First-principles data

bare W(110), MoO2Cl2 adsorbed on a full inhibitor layer of aniline (bound by aniline → C6H6N* + ½ H2; 2.7 per nm²), less one molecule per cell,, 1.48 nm² cell, gas at 10 Pa
functional: transition-state theory on r²SCAN+rVV10
remark: not checked against measurements; with estimated vibrations
log10(θ) at adsorption-desorption equilibrium for the intact molecule, 400 °C, reactions ignored: 0.0

a-HfO2 with an OH site density of 6.7 sites/nm², reaction O-H* + ZrCl4 → O-ZrCl3* + HCl at a full inhibitor layer of (dimethylamino)trimethylsilane (bound by SiMe3(NMe2) + H* → SiC3H9* + C2H7N; 2.5 per nm²), less one molecule per cell,, 1.19 nm² cell
functional: optB88-vdW//r²SCAN+rVV10
remark: not checked against measurements; one patch of a glass that a learned potential made
energy of the transition state with respect to the separated reactants: -1.31 eV
ΔE‡ (from the adsorbed state): 0.79 eV
inhibitor-induced shift in transition-state energy (inhibited minus uninhibited surface, each at its best site): 0.16 eV
reaction energy to the adsorbed products, relative to the separated reactants: -1.68 eV
ΔE_rxn (separated reactants → separated products): -1.37 eV

clean TiN(100) surface, reaction [C4H9S]* + Ru(cymene)(chd) → [C4H9S]Ru(cymene)* + chd (Ru(cymene)(chd) = (1,3-cyclohexadiene)(p-cymene)ruthenium) at a full inhibitor layer of butanethiol (bound by BuSH → C4H9S* + ½ H2; 5.6 per nm²), less one molecule per cell,, 1.78 nm² cell, gas at 10 Pa
functional: transition-state theory on rev-vdW-DF2//r²SCAN+rVV10
remark: not checked against measurements; from a constrained structure, not a true saddle; its electronic state is in doubt; the final products' energy is unknown; the reference layer relaxed to a lower form; with estimated vibrations
log₁₀ of the net reaction rate per surface site (s⁻¹) at 150 °C, side reactions ignored: -50.0
log₁₀ of the net reaction rate per surface site (s⁻¹) at 250 °C, side reactions ignored: -40.9
log₁₀ of the net reaction rate per surface site (s⁻¹) at 350 °C, side reactions ignored: -34.7

a-SiO2 with an OH site density of 4.1 sites/nm², reaction Ru(tmm)(CO)3 → Ru(tmm)(CO)2* + CO (Ru(tmm)(CO)3 = tricarbonyl(trimethylenemethane)ruthenium) at a full inhibitor layer of (dimethylamino)dimethyl(3,3,3-trifluoropropyl)silane (bound by SiMe2(C2H4CF3)(NMe2) + H* → SiC5H10F3* + C2H7N; 2.1 per nm²), less one molecule per cell,, 1.45 nm² cell
functional: ωB97M-V//r²SCAN+rVV10
remark: not checked against measurements; one patch of a glass that a learned potential made; the slab has a lower form
energy of the transition state with respect to the separated reactants: 0.92 eV
ΔE‡ (from the adsorbed state): 1.67 eV
inhibitor-induced shift in transition-state energy (inhibited minus uninhibited surface, each at its best site): 0.08 eV
reaction energy to the adsorbed products, relative to the separated reactants: 0.62 eV
ΔE_rxn (separated reactants → separated products): 0.72 eV

Ru (0001), bare, reaction HfCl4 → HfCl3* + Cl* at a full inhibitor layer of 3-hexyne (bound by hexyne → C6H9* + ½ H2; 3.2 per nm²), less one molecule per cell,, 1.57 nm² cell, gas at 10 Pa
functional: transition-state theory on rev-vdW-DF2//r²SCAN+rVV10
remark: not checked against measurements; from a constrained structure, not a true saddle; the top may be a constrained point on the way into the layer; with estimated vibrations
Arrhenius Ea of the reaction from the adsorbed state at 250 °C: 0.35 eV
log10 of the site-normalised forward rate (s⁻¹) at 250 °C, reverse step neglected: -1.0

Cu (111), bare, reaction CH3O3S* → CH3O2S* + O* at a full inhibitor layer of methanesulfonic acid (bound by MeSO3H → CH3SO3* + ½ H2; 5.4 per nm²), 1.48 nm² cell
functional: transition-state theory on optB88-vdW//r²SCAN+rVV10
remark: r2SCAN+rVV10 missed its lab check on layers' densities and losses; other bonds change too; the products may lie far above their lowest places; with estimated vibrations
log10 of the backward rate constant (s⁻¹) at 250 °C: 5.2